Simulation summary

| Crystal | Space group | Case | Functional | Remark | Result | measured |
|---|---|---|---|---|---|---|
| tetragonal GeO2 | - | +3% [110]/[001] shear strain | LDA | - | hole conductivity effective mass (directional harmonic mean) 1.297 m0; energy relative to the unstrained structure 4.004 meV/atom; σ_shear 4.712 GPa | - |
| ZnO | F-43m | +3.6% shear strain between [001] and [110] | PBE | - | hole conductivity effective mass (directional harmonic mean) 0.423 m0 | unstrained ZnO (wurtzite, P63mc): hole mass = 0.59 m_e |
| Ge7Si3 | R3m | - | SCAN | - | hole conductivity effective mass (directional harmonic mean) 0.089 m0 | - |
| monoclinic La3ScO6 | No. 8 | - | LDA | - | hole conductivity effective mass (directional harmonic mean) 2.141 m0 | - |
| orthorhombic ordered W0.75Mo0.25Se2 | No. 44 | (001)-plane biaxial strain: -1% | LDA | - | hole conductivity effective mass (directional harmonic mean) 0.806 m0 | - |
| rhombohedral TiSi4C5 | No. 160 | (0001)-plane biaxial strain: -2% | PBE | - | hole conductivity effective mass (directional harmonic mean) 0.822 m0 | - |
| monoclinic Y2Sc2AlInN6 | No. 10 | - | PBEsol | doubtful | hole conductivity effective mass (directional harmonic mean) 0.468 m0 | - |
| tetragonal Sr2HfTiO6 | No. 87 | (001)-plane biaxial strain: -1.5% | PBE | doubtful | hole conductivity effective mass (directional harmonic mean) 1.950 m0 | - |
| 4H-SiC | - | under uniaxial strain of +2% in the [0001] direction | GFN1-xTB (tight binding) | - | hole conductivity effective mass (directional harmonic mean) 1.006 m0; energy relative to the unstrained structure 5.844 meV/atom; uniaxial stress (tension positive) 8.270 GPa | unstrained SiC (4H, P63mc): hole mass = 1 m_e (300 K) |
| monoclinic In2GaAlO6 | No. 8 | - | r²SCAN+rVV10 | doubtful | hole conductivity effective mass (directional harmonic mean) 3.408 m0 | - |
| AgCu3O2 | R-3m | - | PBEsol | - | hole conductivity effective mass (directional harmonic mean) 0.482 m0; Hill-averaged shear modulus G_H 10.63 GPa; modulus of elasticity (Hill average) 30.68 GPa; second-order elastic constant C11 108.3 GPa; second-order elastic constant C12 69.34 GPa | - |
| trigonal ZrSnS3Se | No. 156 | (0001)-plane biaxial strain: +1.5% | r²SCAN+rVV10 | - | hole conductivity effective mass (directional harmonic mean) 0.356 m0 | - |
| orthorhombic Sr2Bi2O4BrCl | No. 38 | (001)-plane biaxial strain: -0.75% | PBEsol | - | hole conductivity effective mass (directional harmonic mean) 2.696 m0 | - |
| orthorhombic BaSrZrTiO6 | No. 25 | under uniaxial strain of +1.5% in the [001] direction, other dimensions fixed | PBE | doubtful | hole conductivity effective mass (directional harmonic mean) 1.358 m0 | - |
| rhombohedral InGaAl2O6 | No. 146 | (0001)-plane biaxial strain: +0.8% | LDA | - | hole conductivity effective mass (directional harmonic mean) 3.176 m0 | - |
| orthorhombic SiSe2 | - | (100)-plane biaxial strain: +1.5% | LDA | doubtful: it relaxed to a cell whose proportions differ from the given one's by over 8% | hole conductivity effective mass (directional harmonic mean) 1.009 m0; energy relative to the unstrained structure 2.619 meV/atom; avg. in-plane stress (+ = tension) 1.071 GPa | - |